AgAuSe2 in C2/m by r2SCAN meta-GGA -> spectral width of the indefinite-permittivity range 0.00 eV, mean ε2 over 800–2500 nm (interband only, no Drude term) 11
NiSnSb in Pmn2$_1$ by r2SCAN meta-GGA -> spectral width of the indefinite-permittivity range 0.19 eV, mean ε2 over 800–2500 nm (interband only, no Drude term) 27
CaCu5-type YbCu$_5$ by r2SCAN meta-GGA -> spectral width of the indefinite-permittivity range 0.00 eV, mean ε2 over 800–2500 nm (interband only, no Drude term) 44
La$_5$Cu in P4/mmm by r2SCAN meta-GGA -> spectral width of the indefinite-permittivity range 0.00 eV, mean ε2 over 800–2500 nm (interband only, no Drude term) 47
TiZn$_6$Al in Cmmm by r2SCAN meta-GGA -> spectral width of the indefinite-permittivity range 0.00 eV, mean ε2 over 800–2500 nm (interband only, no Drude term) 45
Y$_2$Ni$_5$B$_4$ in C2/m by r2SCAN meta-GGA -> spectral width of the indefinite-permittivity range 0.00 eV, mean ε2 over 800–2500 nm (interband only, no Drude term) 34
CaMg$_4$ in Immm by r2SCAN meta-GGA -> spectral width of the indefinite-permittivity range 0.00 eV, mean ε2 over 800–2500 nm (interband only, no Drude term) 44
Li5Zr3S8 in R-3m by r2SCAN meta-GGA -> spectral width of the indefinite-permittivity range 0.22 eV, mean ε2 over 800–2500 nm (interband only, no Drude term) 0.40
ThNiCd in Cmcm by r2SCAN meta-GGA -> spectral width of the indefinite-permittivity range 0.00 eV, mean ε2 over 800–2500 nm (interband only, no Drude term) 40
LaMgIn$_4$O$_8$ in R3m by r2SCAN meta-GGA -> spectral width of the indefinite-permittivity range 0.00 eV, mean ε2 over 800–2500 nm (interband only, no Drude term) 1.2
BaLaAg$_2$ in P4/mmm by r2SCAN meta-GGA -> spectral width of the indefinite-permittivity range 0.00 eV, mean ε2 over 800–2500 nm (interband only, no Drude term) 20
Pd4Pt3Ga in C2/m by r2SCAN meta-GGA -> spectral width of the indefinite-permittivity range 0.00 eV, mean ε2 over 800–2500 nm (interband only, no Drude term) 52
LaMg$_2$Ga$_2$ in P4/mmm by r2SCAN meta-GGA -> spectral width of the indefinite-permittivity range 0.00 eV, mean ε2 over 800–2500 nm (interband only, no Drude term) 32
Ba$_2$Zn$_3$GaAl$_4$ in P$\bar{4}$m2 by r2SCAN meta-GGA -> spectral width of the indefinite-permittivity range 0.00 eV, mean ε2 over 800–2500 nm (interband only, no Drude term) 22
Mg2AuAl3 in P63/mmc by r2SCAN meta-GGA -> spectral width of the indefinite-permittivity range 0.00 eV, mean ε2 over 800–2500 nm (interband only, no Drude term) 62
LaPt2Zn in R-3m by r2SCAN meta-GGA -> spectral width of the indefinite-permittivity range 0.00 eV, mean ε2 over 800–2500 nm (interband only, no Drude term) 36